First-principles data

Q: What does hybrid DFT (HSE06) give for Al2AsSb (space group Pmn21) (at 1.5 GPa)?
A: The calculated smallest direct gap is 1.389 eV.

Q: What does DFT-PBEsol give for PtNi2Ga (space group I-4m2)?
A: The aggregate compressional wave velocity VP is 4.900 km/s, the aggregate shear-wave velocity VS is 2.285 km/s and the Debye temperature from elastic wave velocities is 331.6 K.

Q: What does SG4 give for BaAsF (space group Cmcm) (-2% biaxial strain in the (001) plane)?
A: The strain energy is 6.818 meV per atom and the direction-averaged in-plane stress σip (positive for tension) is -2.239 GPa.

Task: estimate the hybrid DFT (HSE06) result for Sn₃C (space group P6₃mc, #186).
Answer: density of states within about 0.2 eV of the Fermi energy 0.381 states/eV per atom

Q: What does hybrid DFT (HSE06) give for CsAuMgTe₂ (space group Cmme, #67) ((010) in-plane biaxial strain of -1.5%)?
A: The V/N is 36.3 Å3/atom.

Q: What does DFT (r2SCAN) give for Na₂AgCuTe₂ (space group P6̄m2, #187)?
A: The calculated smallest direct gap is 0.727 eV.

Task: estimate the DFT (r2SCAN) result for CoNi₅ (space group P4/mmm, #123) (+1.6% strain applied along the [110] axis).
Answer: density of states within about 0.2 eV of the Fermi energy 1.073 states/eV per atom, electron spin polarization in an energy window around EF -75.50 %, largest atomic spin magnetic moment 1.986 μB, strain energy 1.443 meV per atom and uniaxial stress σ (positive in tension) 2.650 GPa

Q: What does r2SCAN-L give for Ca₃SSe₂ (space group Immm, #71)?
A: The hole effective mass mh* harmonically averaged over directions is 0.516 m_0.